{"formula": "YGaO2S", "sg": "P4mm", "xc": "PET-OMAD-S (machine-learned potential)", "V/N [Å^3/atom]": 15.2}